When Al0.75Sc0.25N in the layered hexagonal phase constrained flat, with anion-site O at 6.25% and compensating cation vacancies at 2.08% of cation sites (clamped to the wurtzite phase's (0001) plane at -3% biaxial strain, one quasi-random Al35Sc12N45O3 cell) is calculated with r²SCAN+rVV10 (remark: not checked against measurements), the energy relative to the wurtzite film is 508.4 meV per formula unit.

We ran DFT-r2SCAN on polar orthorhombic (Pca21) ZrO2 with Al on 3.12% of the cation sites and H on 1.56% of the anion sites (stress-free, one quasi-random Zr31AlO63H cell, single domain, axis 1 the long one and 3 along the polarization as counted from fluorite) (remark: not checked against measurements) and found that its piezoelectric constant e33 is -1.65 C/m², its piezoelectric constant e31 is -2.00 C/m², its piezoelectric constant e32 is -1.90 C/m², its piezoelectric constant e15 is -0.33 C/m² and its piezoelectric constant e24 is 0.75 C/m².

We ran rev-vdW-DF2 on gaseous Gd(C12H22NO2)3 (C12H22NO2 has SMILES CCC(C=C([O-])C(C)(C)C)=NCCOC) (from the crystal with space group P-1, 2 formula units per primitive cell, hypothetical packing copied from the Nd analogue) and found that its lowest harmonic wavenumber is 22 cm-1.

When an extra Rh atom in borophosphosilicate glass with 3 B and 2 P per 14 Si (charge +1, mean over cells) is calculated with DFT-r2SCAN (remark: the glass is a bond-switching model), the Bader charge of Rh (at the start of migration) is 0.77 e, the net spin moment (at the start of migration) is 2 μB, the distance from Rh to its nearest atom (at the start of migration) is 2.21 Å and the strain energy of the glass (at the start of migration) is 0.35 eV.

When a silicon substitutional on hafnium next to a zirconium substitutional on hafnium in polar orthorhombic HfO2 [Pca21] (charge +1, spin 1/2, about C1 symmetry, nucleus: O with 1 Zr at 2.00 Å and 2 Hf at 2.13 to 2.22 Å, 2.84 Å from the atom with the most spin) is calculated with DFT-HSE06 (remark: the electron may be partly the host's own), the net p spin on the atom (in its PAW sphere) is 0.021 electrons.

When the aqueous cleavage of the Ge-Ge bond of Ge(OH)3-GeH3 (a cluster model of germanium) by acid hydrolysis with H3O⁺ (3 further explicit waters, etchant at 1 mol/L, associative path) is calculated with ωB97M-V/SMD//B3LYP-D4 (remark: this method missed its lab check; in ωB97M-V/SMD it lies below a neighboring minimum, so is no barrier from that side; probably too high, as the hydronium must stay beside the bond), the Gibbs energy of the third transition state relative to the separated reactants (2 H transfers, 25 °C) is 191.4 kJ/mol.

When an O atom (bonded to 2 Ga and 1 Zn at 1.79 to 2.02 Å) in amorphous Ga-Zn oxide (Ga:Zn = 2:1) (defect-free, quenched sample 5) is calculated with r²SCAN with semicore states (remark: such values missed their lab check; a learned potential made the glass), the quadrupole coupling C_Q of ¹⁷O is 5.51 MHz.

When Ca-Zr co-doped wurtzite AlN with 16.7% Ca and 16.7% Zr on the cation sites ((0001) film at +2% biaxial strain, one quasi-random Al32Ca8Zr8N48 cell, uniform polarization reversal through the layered hexagonal structure) is calculated with r²SCAN+rVV10 (remark: this method missed its lab check; real films switch at far lower fields), the intrinsic coercive field from the path's steepest slope (forward) is 20.3 MV/cm and the intrinsic coercive field from the path's steepest slope (backward) is 20.5 MV/cm.